{"formula": "orthorhombic TiSi(001) contact to orthorhombic Cu2CdGeS4(010)", "xc": "r2SCAN+rVV10 with HSE06 band edges", "remark": "this method failed a lab check: a barrier's change between two metals on one substrate", "electron injection barrier [eV]": 0.94, "hole injection barrier [eV]": 0.75}
{"formula": "Ni3Sn4/c-BN(110) metal-semiconductor junction", "xc": "r2SCAN with HSE06 band edges", "remark": "this method failed its lab check", "electron injection barrier [eV]": 2.36, "hole injection barrier [eV]": 3.42}
{"formula": "V3Rh on diamond(111)", "xc": "r2SCAN with HSE06 band edges", "remark": "this method failed its lab check", "electron injection barrier [eV]": 3.84, "hole injection barrier [eV]": 1.46}
{"formula": "cubic HoS(100) contact to orthorhombic Ag5SbS4(010)", "xc": "r2SCAN+rVV10 with HSE06 band edges", "remark": "this method failed a lab check: a barrier's change between two metals on one substrate; 4f levels left out", "electron injection barrier [eV]": 0.09, "hole injection barrier [eV]": 1.39}
{"formula": "ZrOs/GaP(100) metal-semiconductor junction", "xc": "r2SCAN with HSE06 band edges", "remark": "this method failed its lab check", "electron injection barrier [eV]": 0.88, "hole injection barrier [eV]": 1.36}
{"formula": "orthorhombic YGe(010) contact to orthorhombic AgCu2PS4(010)", "xc": "r2SCAN+rVV10 with HSE06 band edges", "remark": "this method failed a lab check: a barrier's change between two metals on one substrate", "electron injection barrier [eV]": 1.87, "hole injection barrier [eV]": 0.62}
{"formula": "HfIr3 on InGaAs2(001)", "xc": "r2SCAN with HSE06 band edges", "remark": "this method failed its lab check", "electron injection barrier [eV]": 0.11, "hole injection barrier [eV]": 0.41}
{"formula": "HfGe on ZnO(10-10)", "xc": "r2SCAN with HSE06 band edges", "remark": "this method failed its lab check", "electron injection barrier [eV]": -0.26, "hole injection barrier [eV]": 2.76}